Task: estimate the a collision-limit estimate on r²SCAN-D4//PBE0-D3(BJ) result for the gas-phase reaction Al(vinyl)3 → Al(vinyl)2 + vinyl (remark: not checked against measurements).
Answer: log10 of an upper bound on the high-pressure rate constant in s⁻¹ (200 °C) -20.0, log10 of an upper bound on the high-pressure rate constant in s⁻¹ (300 °C) -13.1 and log10 of an upper bound on the high-pressure rate constant in s⁻¹ (400 °C) -8.3